Formula	Symmetry	System	Functional	Remark	Surface energy σ [J/m2]
CoPd5	Cmmm	(100) surface, 7.6 Å thick film	LDA	doubtful: it includes the strain energy of another functional's geometry	2.33
Sc4Au2AgGa	R-3m	(11-20) surface, 11.9 Å thick film	PET-OMat-S (machine-learned potential)	-	1.05